First-principles data

Sr2RhTaO6 [I4/m], tantalum-site tungsten (W(Ta))
functional: r2SCAN with HSE06 band edges
(+/0) donor level above the valence band: 2.33 eV
(+/0) donor level below the conduction band: 0.69 eV
(0/-) acceptor level above the valence band: 2.70 eV
(0/-) acceptor level below the conduction band: 0.32 eV

Ba6IrCu2 [Pnnm]
functional: DFT (r2SCAN)
principal component of the electric field gradient at the iridium site: 2.07 ×10²¹ V/m²
quadrupole asymmetry parameter for iridium: 0.61
absolute value of eQV_zz/h at the iridium nucleus: 40.8 MHz
highest Ir NQR frequency: 21.6 MHz

HfTiMnIn [P4mm]
functional: r2SCAN with spin–orbit coupling
magnetocrystalline anisotropy constant: 0.83 MJ/m³
magnetic anisotropy energy (MAE): 0.38 meV per magnetic atom

MnPaP2N6 [C2/c]
functional: DFT (r2SCAN)
T_MF: 198 K
magnon bandwidth W: 26 meV
maximum spin-wave velocity: 10 km s⁻¹

YTa2Fe2 [I4/mmm]
functional: r2SCAN with spin–orbit coupling
iron orbital moment m_orb for S ∥ a: 0.028 Bohr magnetons

La4RhGe [P2_1/m]
functional: DFT (r2SCAN)
net magnetization: 0.0 μB/atom

RbMnH2Cl8 [P-1]
functional: r2SCAN+U+rVV10
valence-band separation E_v1 − E_v2 within the VBM spin channel: 0.06 eV

ScCo6Ge4 [P-6m2]
functional: r2SCAN with spin–orbit coupling
magnetocrystalline anisotropy constant: 0.18 MJ/m³
magnetic anisotropy energy (MAE): 0.026 meV per magnetic atom

non-crystalline zirconium-tungsten-silicon (66 at.% Zr, 16 at.% W and 18 at.% Si)
functional: DFT (r2SCAN)
remark: a learned potential made the glass
Young's modulus E: 98.945 GPa

CsHgAlF6 [Imma]
functional: DFT (r2SCAN)
principal component of the electric field gradient at the mercury site: 17.4 ×10²¹ V/m²
quadrupole asymmetry parameter for mercury: 0.80

BeAl2SiN4 [I-42m], nitrogen-site oxygen (O(N)), at the allowed chemical potentials that minimize its formation energy
functional: r2SCAN with HSE06 band edges
defect formation energy with E_F halfway between the VBM and CBM: -0.19 eV

TiVFeRu [P4mm]
functional: r2SCAN with spin–orbit coupling
iron orbital moment m_orb for S ∥ a: 0.033 Bohr magnetons
ruthenium orbital moment m_orb for S ∥ a: 0.010 Bohr magnetons